{"formula": "single Rh adatom at an A-type step on Rh(111) with Ti in every other edge site", "xc": "r2SCAN+rVV10", "remark": "this method missed its lab check on barriers; the slab's magnetism may be an artefact; the added element's arrangement is assumed", "Ed on the upper terrace (hop mechanism) [eV]": 0.213, "step-descent barrier by hopping, from the upper step edge [eV]": 0.819, "Ehrlich–Schwoebel barrier for hopping (step-descent saddle energy minus terrace saddle energy) [eV]": 0.060, "exchange barrier for interlayer transport down the step, measured from the upper-edge site [eV]": 0.021, "saddle-point energy for step descent by exchange relative to the terrace-diffusion saddle point [eV]": -0.737}
{"formula": "a single Cu adatom at an A step (with a square microfacet), with Ta in every second site of its edge, of Cu(111)", "xc": "RPBE", "remark": "the same calculation in r2SCAN+rVV10 missed its lab check on barriers; the added element's arrangement is assumed", "Ed on the upper terrace (hop mechanism) [eV]": 0.062, "step-edge diffusion barrier (hopping along the step's foot) [eV]": 0.318, "step-descent barrier by hopping, from the upper step edge [eV]": 0.233, "Ehrlich–Schwoebel barrier for hopping (step-descent saddle energy minus terrace saddle energy) [eV]": -0.204, "exchange barrier for interlayer transport down the step, measured from the upper-edge site [eV]": 0.129, "saddle-point energy for step descent by exchange relative to the terrace-diffusion saddle point [eV]": -0.308}
{"formula": "single Mo adatom at a type-A step edge (square microfacet) of Ir(111)", "xc": "RPBE", "remark": "the same calculation in r2SCAN+rVV10 missed its lab check on barriers", "Ed on the upper terrace (hop mechanism) [eV]": 0.567, "step-edge diffusion barrier (hopping along the step's foot) [eV]": 1.179, "step-descent barrier by hopping, from the upper step edge [eV]": 0.898, "Ehrlich–Schwoebel barrier for hopping (step-descent saddle energy minus terrace saddle energy) [eV]": 0.207, "exchange barrier for interlayer transport down the step, measured from the upper-edge site [eV]": 0.576, "saddle-point energy for step descent by exchange relative to the terrace-diffusion saddle point [eV]": -0.115}